{"formula": "Li9Sb2As", "sg": "Immm", "xc": "MACE-MPA-0 (machine-learned potential)", "volume per atom [Å³/atom]": 17}
{"formula": "HfZrSe2Te2", "sg": "Cm", "xc": "rev-vdW-DF2", "volume per atom [Å³/atom]": 28}
{"formula": "Sb2Te2O7", "sg": "C2/m", "xc": "HSE06", "volume per atom [Å³/atom]": 17}
{"formula": "LuPt5As", "sg": "P4/mmm", "xc": "PET-MAD-S 1.6 (machine-learned potential)", "volume per atom [Å³/atom]": 17}
{"formula": "InGa2P3", "sg": "C2", "xc": "r²SCAN", "volume per atom [Å³/atom]": 22}
{"formula": "Pb4Sn2Te3Se3", "sg": "C2/m", "xc": "GGA-PBEsol", "volume per atom [Å³/atom]": 30}
{"formula": "Mo8IrRuPt4Ni2", "sg": "Imm2", "xc": "optPBE-vdW", "volume per atom [Å³/atom]": 15}
{"formula": "Ti2Ni3Cu3", "sg": "R32", "xc": "r²SCAN", "volume per atom [Å³/atom]": 12}
{"formula": "Nb2CrB2", "sg": "P4/mbm", "xc": "LDA", "volume per atom [Å³/atom]": 11}
{"formula": "Fe2Co5Ni4Pd", "sg": "C2/m", "xc": "GGA-PBEsol", "volume per atom [Å³/atom]": 11}
{"formula": "Sr6Te5Se", "sg": "C2/m", "xc": "r²SCAN", "volume per atom [Å³/atom]": 37}
{"formula": "NaAgGaBO4", "sg": "I-4", "xc": "HSE03", "volume per atom [Å³/atom]": 11}
{"formula": "MgIn2AlSn2", "sg": "Ibam", "xc": "r²SCAN", "volume per atom [Å³/atom]": 25}
{"formula": "Ti8TaWCo6", "sg": "I4/mmm", "xc": "MACE-MPA-0 (machine-learned potential)", "volume per atom [Å³/atom]": 14}
{"formula": "Fe2Co3Pt5", "sg": "P4/mmm", "xc": "GGA-PBEsol", "volume per atom [Å³/atom]": 13}
{"formula": "CdGePAs", "sg": "Cc", "xc": "GGA-PBEsol", "volume per atom [Å³/atom]": 24}